[r2SCAN+D3] Al2GaCsAs2Te2 (001) surface (I-4m2): IE (semilocal DFT) = 1.14 eV, semilocal EA = -0.27 eV
[r2SCAN+rVV10] InAgF6 (0001) surface (R-3) (remark: about 1.8 eV more on a face of like energy): IE (semilocal DFT) = 8.12 eV, semilocal EA = 6.73 eV
[r2SCAN+rVV10] TiZnSr2Ba2Sb2O12 (11-26) surface (R-3), against: water (remark: about 1.1 eV less on a face of like energy): IE (semilocal DFT) = 6.20 eV, semilocal EA = 3.23 eV
[r2SCAN meta-GGA] Y2HfO5 (P-1), (-112) surface, against: GaAs: IE (semilocal DFT) = 6.32 eV, semilocal EA = 1.62 eV